| Compound | Symmetry | Theory | D(E) averaged from about 0.2 eV below to about 0.2 eV above E_F [states/eV per atom] |
|---|---|---|---|
| SnHf3CGe3 | P3m1 | MS-B86bl | 0.170 |